{"compound": "monoclinic HfO2", "space_group": "P2_1/c, #14", "system": "tin on the hafnium site, charge -1, spin 1/2, about C1 symmetry, nucleus: O with 2 Hf at 2.01 to 2.10 Å and 1 Sn at 2.06 Å, 2.06 Å from the atom with the most spin", "method": "r²SCAN on HSE06 geometries", "remark": "this charge is never the stable one; in a test radical the isotropic part was over 25% off the all-electron value", "isotropic ¹⁷O hyperfine coupling a [MHz]": -62.8, "axial ¹⁷O hyperfine coupling b (A∥ = a + 2b) [MHz]": -9.26}
{"compound": "quartz (SiO2)", "space_group": "P3_221, #154", "system": "boron on the silicon site neighboring nitrogen on the oxygen site, charge -1, spin 1/2, about C1 symmetry, nucleus: O with 2 Si at 1.60 to 1.63 Å, 2.73 Å from the atom with the most spin, the lower in isotropic coupling's size of 2 such", "method": "PBEsol on HSE06 geometries", "isotropic ¹⁷O hyperfine coupling a [MHz]": -4.38, "axial ¹⁷O hyperfine coupling b (A∥ = a + 2b) [MHz]": -1.29, "quadrupole coupling eQVzz/h of ¹⁷O [MHz]": -5.22, "net spin on the atom (in its Voronoi cell) [electrons]": 0.007}
{"compound": "sapphire (Al2O3)", "system": "oxygen self-interstitial, charge +2, spin 1, about C1 symmetry, nucleus: O with 1 O at 1.33 Å and 3 Al at 1.88 to 2.18 Å, 1.33 Å from the atom with the most spin", "method": "PBEsol on HSE06 geometries", "remark": "a lower, rearranged state exists; the ground state is unsure", "isotropic ¹⁷O hyperfine coupling a [MHz]": -6.35, "axial ¹⁷O hyperfine coupling b (A∥ = a + 2b) [MHz]": -15.5, "quadrupole coupling eQVzz/h of ¹⁷O [MHz]": -14.1, "net spin on the atom (in its Voronoi cell) [electrons]": 0.260}
{"compound": "monoclinic ZrO2", "space_group": "P21/c", "system": "Al on Zr's site, charge 0, spin 1/2, about C1 symmetry, nucleus: O with 3 Zr at 2.03 to 2.18 Å, 2.98 Å from the atom with the most spin", "method": "DD-PBE0 on HSE06 geometries", "remark": "a lower, rearranged state exists", "isotropic ¹⁷O hyperfine coupling a [MHz]": -3.08, "axial ¹⁷O hyperfine coupling b (A∥ = a + 2b) [MHz]": -3.81, "quadrupole coupling eQVzz/h of ¹⁷O [MHz]": -0.92, "net spin on the atom (in its Voronoi cell) [electrons]": 0.021}
{"compound": "HfSiO4", "space_group": "I41/amd", "system": "N on O's site next to interstitial H, charge -1, spin 1/2, about C1 symmetry, nucleus: O with 1 Si at 1.61 Å and 2 Hf at 2.18 to 2.19 Å, 2.19 Å from the atom with the most spin", "method": "PBEsol on HSE06 geometries", "remark": "this charge is never the stable one; not a gapped ground state in this method", "isotropic ¹⁷O hyperfine coupling a [MHz]": 5.21, "axial ¹⁷O hyperfine coupling b (A∥ = a + 2b) [MHz]": -0.65, "net spin on the atom (in its Voronoi cell) [electrons]": 0.026}
{"compound": "β-Ga2O3", "space_group": "C2/m", "system": "Fe on Ga's site, charge 0, spin 5/2, on the Ga site with 6 O at a mean 2.00 Å, about Cs symmetry, nucleus: O with 3 Ga at 1.86 to 2.07 Å and 1 Fe at 2.12 Å, 2.12 Å from the atom with the most spin, mean of 2 alike", "method": "PBEsol on HSE06 geometries", "isotropic ¹⁷O hyperfine coupling a [MHz]": -9.72, "axial ¹⁷O hyperfine coupling b (A∥ = a + 2b) [MHz]": -2.65, "quadrupole coupling eQVzz/h of ¹⁷O [MHz]": -2.58, "net spin on the atom (in its Voronoi cell) [electrons]": 0.087}
{"compound": "ordered Hf0.5Zr0.5O2", "space_group": "Pc, #7", "system": "lanthanum on the zirconium site, polar orthorhombic phase, Hf and Zr in alternate (001) planes, charge +2, spin 3/2, about C1 symmetry, nucleus: O with 1 Hf at 2.09 Å, 1 O at 2.09 Å, 1 Zr at 2.14 Å and 1 La at 2.32 Å, 5.2 Å from the atom with the most spin", "method": "DD-PBE0 on HSE06 geometries", "remark": "a lower, rearranged state exists; the ground state is unsure; the defect's images may have set the spin's place", "isotropic ¹⁷O hyperfine coupling a [MHz]": -18.1, "axial ¹⁷O hyperfine coupling b (A∥ = a + 2b) [MHz]": -28.4, "quadrupole coupling eQVzz/h of ¹⁷O [MHz]": -8.80, "net spin on the atom (in its Voronoi cell) [electrons]": 0.521}
{"compound": "wurtzite ZnO", "space_group": "P63mc", "system": "N on O's site, charge +1, spin 1, about C1 symmetry, nucleus: O with 4 Zn at 1.96 to 1.99 Å, 3.12 Å from the atom with the most spin", "method": "r²SCAN on HSE06 geometries", "remark": "this charge is never the stable one; in a test radical the isotropic part was over 25% off the all-electron value", "isotropic ¹⁷O hyperfine coupling a [MHz]": -4.32, "axial ¹⁷O hyperfine coupling b (A∥ = a + 2b) [MHz]": -3.97}
{"compound": "indium gallium zinc oxide InGaZnO4", "space_group": "P2/m, #10", "system": "zinc antisite on the gallium site, Ga and Zn ordered in rows, charge +1, spin 1, about Cs symmetry, nucleus: O with 1 Ga at 1.93 Å and 2 Zn at 2.05 to 2.08 Å, with the most spin, mean of 2 alike", "method": "HSE06", "isotropic ¹⁷O hyperfine coupling a [MHz]": -25.3, "axial ¹⁷O hyperfine coupling b (A∥ = a + 2b) [MHz]": -56.8, "quadrupole coupling eQVzz/h of ¹⁷O [MHz]": -11.3, "field-gradient asymmetry η": 0.21, "net spin on the atom (in its Voronoi cell) [electrons]": 0.737, "net s spin on the atom (in its PAW sphere) [electrons]": 0.012}
{"compound": "rutile GeO2", "space_group": "P4_2/mnm, #136", "system": "germanium vacancy, charge 0, spin 1, about Cs symmetry, nucleus: O with 1 O at 1.23 Å, part of the defect and with the most spin", "method": "HSE06", "remark": "a lower, rearranged state exists; the state is in doubt; the ground state is unsure", "isotropic ¹⁷O hyperfine coupling a [MHz]": -56.6, "axial ¹⁷O hyperfine coupling b (A∥ = a + 2b) [MHz]": 58.3, "quadrupole coupling eQVzz/h of ¹⁷O [MHz]": -7.66, "field-gradient asymmetry η": 0.45, "net spin on the atom (in its Voronoi cell) [electrons]": 1.208, "net s spin on the atom (in its PAW sphere) [electrons]": 0.020}
{"compound": "sinoite (Si2N2O)", "system": "copper on the silicon site, charge +1, spin 2, about C1 symmetry, nucleus: O with 1 Si at 1.61 Å and 1 Cu at 1.78 Å, 1.78 Å from the atom with the most spin", "method": "r²SCAN on HSE06 geometries", "remark": "in a test radical the isotropic part was over 25% off the all-electron value", "isotropic ¹⁷O hyperfine coupling a [MHz]": -13.0, "axial ¹⁷O hyperfine coupling b (A∥ = a + 2b) [MHz]": 5.53}
{"compound": "hexagonal La2O3", "space_group": "P-3m1, #164", "system": "oxygen vacancy, charge -2, spin 1, on the O site with 4 La at a mean 2.39 Å, about C3v symmetry, nucleus: O with 4 La at 2.35 to 2.48 Å, 7.78 Å from the atom with the most spin", "method": "HSE06", "isotropic ¹⁷O hyperfine coupling a [MHz]": 2.42, "axial ¹⁷O hyperfine coupling b (A∥ = a + 2b) [MHz]": 0.17, "quadrupole coupling eQVzz/h of ¹⁷O [MHz]": -0.54, "field-gradient asymmetry η": 0.00, "net spin on the atom (in its Voronoi cell) [electrons]": -0.003, "net s spin on the atom (in its PAW sphere) [electrons]": -0.001}